Simulation summary

B3LYP-D4/C-PCM with no outer waters predicts that the [Ce(HSO4)(H2O)7]²⁺ complex in water (square antiprismatic, doublet, ligand bound by 1 sulfuryl O, protonated at sulfuryl O; ligand, in any protonation state: sulfate) has a bond length from Ce to the ligand's sulfuryl O of 2.530 Å, a shortest bond length from Ce to water of 2.533 Å and a longest bond length from Ce to water of 2.658 Å.